First-principles data

When the reaction N-AlH2(NEtMe2)* + NH3 → N-AlH(NH2)(NEtMe2)* + H2 (co-reactant's ligand exchange; following N-H* + AlH3(NEtMe2) → N-AlH2(NEtMe2)* + H2; the grafted Al is bonded to one N and two NH2 of the surface) on (10-10)-oriented AlN functionalized with a single NH2 at every surface Al site and a single H at every surface N site (0.93 nm² cell) is calculated with RPBE//r2SCAN+rVV10 (remark: not checked against measurements; a ligand had already left the adsorbed group, unlike in the equation; the reference surface relaxed to a lower form; the starting fragment isn't quite the equation's), the E(pre-reaction complex) − E(surface) − E(gas-phase reactant) is 0.34 eV, the reaction energy with reactants and products at infinite separation is -0.33 eV, the overall reaction energy at the most favourable site found (isolated reactants → isolated products) is -0.26 eV, the ΔE (separated reactants → adsorbed products, before desorption) is -0.28 eV and the energy of desorption of the volatile reaction product is -0.05 eV.
We ran DFT-r2SCAN on Zn replacing Hf near the interface of an amorphous HfO2 layer on amorphous InGaZnO4 (2.6 Å into the amorphous HfO2 from interface 2, at a site bonded to 6 O) (remark: one site in one model; a metastable level in HSE06; the glass itself may hold the carrier; the same calculation in HSE06 missed its lab check) and found that its E(-1/-2) − E_V, with E_V of amorphous InGaZnO4 is 0.70 eV.
We ran DFT-r2SCAN on missing O atom with 2 H atoms added, near the boundary of amorphous ZrO2 on amorphous SiO2 (1.2 Å into the amorphous ZrO2 from interface 1) (remark: one site in one model; shallow levels aren't counted; the passivant doesn't stay bonded at the defect; the defect moves or rebonds away from this site; a nearby site is lower; a lower state of another sort isn't counted) and found that its most stable defect charge state with the Fermi energy at the amorphous ZrO2 valence-band edge is 4 e and its charge state of lowest formation energy at the conduction band minimum of amorphous ZrO2 is 0.00 e.
When a surface Hf atom (bonded to 6 O, and to Cl of the adsorbate; 0.8 Å below the adsorbate-free surface's top heavy atom; one of 4 alike) beside reacted NbCl5 (split into Cl4Nb (on Hf and O) and Cl (on Hf)) on bare (-111) surface of monoclinic HfO2 (coverage 0.76 per nm²) is calculated with HSE06 ΔSCF on r2SCAN+rVV10 geometries (remark: its lab check passed, but had no case like this; other products may be lower; less sure for a transition metal in a compound), the binding energy offset of the hafnium 4f7/2 photoemission peak from the substrate's own peak is 0.06 eV.
We ran r2SCAN+rVV10 on a C atom (bonded to F, and to 3 Ru of the surface) of intact adsorbed CF on Ru(0001), with a quarter layer of O in hcp hollows (2×2) (coverage 0.99 per nm²) (remark: at best metastable, as a reacted form is lower) and found that its interatomic distance between bonded C and F atoms is 1.32 angstrom, its adsorbate–surface C–Ru bond length is 2.00 angstrom and its perpendicular height above the outermost heavy atom of the adsorbate-free substrate is 0.1 angstrom.
We ran binary-encounter-Bethe (BEB) theory on G0W0 levels//ωB97X-D3(BJ) on gaseous SbH2Cl (name: chlorodihydridoantimony) (remark: not checked against measurements) and found that its k_iz (Maxwellian, T_e = 2 eV) is 2.9e-16 m³/s, its k_iz (Maxwellian, T_e = 3 eV) is 2.4e-15 m³/s, its k_iz (Maxwellian, T_e = 5 eV) is 1.5e-14 m³/s and its k_iz (Maxwellian, T_e = 10 eV) is 7.4e-14 m³/s.
When an O atom (bonded to 1 In and 2 Ga; 3.30 Å from the defect) at an O vacancy (charge +2; the missing O was bonded to 2 In and 1 Ga; nearest metals In at 2.1 Å, In at 2.7 Å, Ga at 3.0 Å, Ga at 3.0 Å and Ga at 3.2 Å) in a-In-Ga-O (cation ratio In:Ga = 1:1) is calculated with DFT-r2SCAN (remark: such values missed their lab check; a learned potential made the glass; includes a lasting rearrangement of the glass), the C_Q (e²qQ/h) of ¹⁷O is 5.54 MHz and the quadrupole asymmetry parameter η is 0.52.
When the band of the umbrella of CH3 bonded to O (one mode per cell) at the reacting site before the step OMe* + H* → MeOH (earlier: MeOH dissociates at a bond to H) on adsorbate-free Mo(110) (1.1 nm² cell) is calculated with DFT-PBEsol (remark: such values missed their lab check in r2SCAN+rVV10), the ω_harm is 1379 1/cm.